compound & method & E − E_start [eV] \\
\hline
Si: silicon with 1 C, 1 P and 1 H added, and 1 Si removed, in charge state +2, structure 2a6bb5 & PBEsol & 0.53 \\